Calculated properties

silver chloride AgCl (P6<sub>3</sub>mc, no. 186) / vdW-DF3-opt1 / calculated minimum direct energy gap: 1.009 eV [measured: AgCl (phase not stated): smallest direct gap = 5.46 eV (4.2 K, exciton peak plus binding energy, optical absorption)]
Sn4Se3Te (R-3m) / GGA-PBEsol (remark: without LO-TO splitting) / highest phonon wavenumber at q = 0 (without LO–TO splitting): 157 cm-1
A15 IrMo<sub>3</sub>, under 2.5 GPa / HSEsol / lowest optical-branch frequency at the BZ center (negative for an imaginary mode): 84.73 cm-1
ZnMgGeO<sub>4</sub> (Cmc2<sub>1</sub>, no. 36) / GGA-PBEsol (remark: doubtful: the cell and its end members may not have kept one structure) / mixing enthalpy with respect to Cmc21 Mg<sub>2</sub>GeO<sub>4</sub> and Cmc21 Zn<sub>2</sub>GeO<sub>4</sub>: 3.236 meV per atom